DFT results

At the r2SCAN+rVV10 level, the point defect W<sub>Sb</sub> in monoclinic BiSbTe<sub>3</sub> [P2/m, No. 10] (an ordered alloy) (remark: this charge state isn't settled) shows a Bader charge of the W atom in charge state +2 of 0.99 e.
At the r2SCAN+rVV10 level, the reaction O-H* + O-Si(SiCl3)Cl2* → (O)2Si(SiCl3)Cl* + HCl (later ligand exchange; following O-H* + Si2Cl6 → O-Si(SiCl3)Cl2* + HCl; the grafted Si is bonded to two O and one OH of the surface; SiCl3 = trichlorosilyl) on hydroxylated monoclinic-phase HfO<sub>2</sub>(001) at 7.6 bridging OH per nm² (1.06 nm² cell) (remark: not checked against measurements) shows a reaction energy to the separated products of 1.80 eV and an E<sub>rxn</sub> to the separated products, at the best site found of 0.77 eV.
According to RPBE-D3//r2SCAN+rVV10, CO adsorbed on an α-cristobalite SiO<sub>2</sub>(101) slab carrying 4.9 NH<sub>2</sub> per nm² (coverage 0.61 per nm², intact) (remark: not checked against measurements; the surface is metastable, as it has a lower form; at best metastable, as a reacted form is lower in r2SCAN+rVV10) has an E<sub>slab</sub>+ads − E<sub>slab</sub> − E<sub>ads</sub>,free of -0.19 eV.
According to HSE06, Cd on Ga's site next to Si on Ga's site in zinc-blende GaP [F-43m] (in its lowest form at each charge) (remark: not checked against measurements) has a minimum principal component of the elastic dipole tensor for q = 0 (positive = expansive) of 2.1 eV, an intermediate eigenvalue of the elastic dipole tensor in charge state 0 (positive for lattice expansion) of 2.6 eV and a highest principal component of the elastic dipole tensor, P<sub>max</sub> (charge state 0, positive for expansion of the host) of 2.8 eV.
At the r2SCAN on r2SCAN+rVV10 geometries level, a surface N atom (bonded to H and Si, and to Si of the adsorbate; donating an H bond to N; level with the adsorbate-free surface's top heavy atom) beside the adsorbed product of the step N-Si(SiCl3)Cl2* + H → N-Si(SiCl3)Cl* + HCl (earlier: Si2Cl6 binds at N-H and loses Cl as HCl; SiCl3 = trichlorosilyl) on NH<sub>2</sub>- and NH-covered beta-phase Si<sub>3</sub>N<sub>4</sub>(0001) (6.0 and 6.0 per nm², respectively) (coverage 0.67 per nm²) (remark: the product may have lower forms) shows a ground-state partial charge on N from Bader analysis of -2.00 e, a final-state Bader charge of N, including the core-hole charge of -1.61 e, a ground-state spin moment localized on N of 0.11 μB and a N atomic spin moment (core-hole state) of 0.05 μB.
According to optB88-vdW//rev-vdW-DF2, the reaction of adsorbed HfCl with adsorbed H to give adsorbed Hf and adsorbed HCl on the Hf/N-terminated (100) surface of HfN (remark: the same calculation in rev-vdW-DF2 missed its lab check; freeing the products takes more than this barrier; a lower minimum lies just before the saddle; only an estimate, as no saddle converged; a reactant or product has no intact minimum) has an activation energy relative to the separately adsorbed reactants of 3.37 eV.
According to r²SCAN, orthorhombic NiGe [Pnma, No. 62] (MnP-type structure, axes b < a < c, in tension along [100], other stresses relaxed) has a bond length d of the most stretched Ni–Ni pair at a tensile strain of 25% of 3.389 Å, a bond length d of the most stretched Ni–Ni pair at a tensile strain of 26.2% of 3.420 Å and a bond length d of the most stretched Ni–Ni pair at a tensile strain of 27.5% of 3.446 Å.
At the PBEsol on r2SCAN+rVV10 geometries level, a free-standing brookite TiO<sub>2</sub>(210) slab with 4 cation layers (indexed on a 9.2 × 5.4 × 5.1 Å cell, with 7 H2O taken up on each face per 73 Å² cell) (remark: not checked against measurements; some molecules are loosely bound and turn easily; sensitive to the arrangement of H) shows an absolute difference in E<sub>vac</sub> between the top and bottom surfaces of 0.02 eV.
At the r2SCAN ΔSCF level, a nearest-neighbor N<sub>P</sub>–S<sub>P</sub> pair in ZB InP (charge +1, atom: S with 4 In at 2.64 to 2.70 Å, part of the defect) (remark: such values missed their lab check, which had only other elements; one k-point can split like atoms by about 0.3 eV) shows a S 2p XPS chemical shift vs. S on the P site (q = +1) of -0.07 eV, an initial-state component of the S 2p XPS chemical shift, referenced to sulfur substituting for phosphorus in the +1 charge state of -0.05 eV and a S 2p XPS shift due to final-state effects (referenced to sulfur substituting for phosphorus in the +1 charge state) of -0.02 eV.
According to HSE06, B on Si's site next to B on Si's site in Si2N2O [Cmc21] (charge -1, spin 1/2, about C1 symmetry, nucleus: N with 2 B at 1.68 to 1.69 Å and 1 Si at 1.79 Å, with the most spin) has a nitrogen-14 hyperfine interaction tensor eigenvalue closest to zero of -5.64 MHz, an intermediate-magnitude principal value of the ¹⁴N hyperfine tensor of -5.80 MHz, an A(¹⁴N) principal value (largest in magnitude) of 116 MHz and a core-polarization contribution to the ¹⁴N isotropic hyperfine coupling constant of -40.9 MHz.
At the HSE06 on r2SCAN geometries level, an O atom (bonded to 3 Ga; 2.66 Å from the defect) at an O vacancy (charge 0; the missing O was bonded to 1 In, 1 Ga and 1 Zn; nearest metals Ga at 1.6 Å, Zn at 1.8 Å, In at 2.5 Å, Zn at 3.2 Å and Ga at 3.3 Å) in amorphous indium gallium zinc oxide with an atomic ratio of In:Ga:Zn = 1:2:1 (remark: such values missed their lab check; a learned potential made the glass) shows a C_Q(¹⁷O) of 5.22 MHz.
At the ωB97M-V/SMD//B3LYP-D4 level, H<sub>3</sub>O⁺-assisted Si–O bond scission by HF in the aluminum silicate cluster SiF<sub>3</sub>-OAl(OH)<sub>2</sub>(H<sub>2</sub>O) in water (3 further explicit waters, etchant at 1 mol/L, its parts already together, associative path) (remark: this method missed its lab check; the metal has fewer neighbors than in many solids, so may react far more easily than its film; the metal may hold too few waters; forms with a further bridge, which can be much lower, were left out) shows a gas-phase electronic component of the free-energy barrier at 25 °C of 24.6 kJ mol⁻¹, an implicit-solvent correction to the activation free energy at 25 °C of 30.1 kJ mol⁻¹, a ΔZPVE term in ΔG‡ (25 °C) of -3.2 kJ mol⁻¹, a thermal correction to ΔH‡ at 25 °C (ZPE not included) of 2.7 kJ mol⁻¹ and a -TΔS term in the Gibbs free energy barrier at 25 °C of -7.6 kJ mol⁻¹.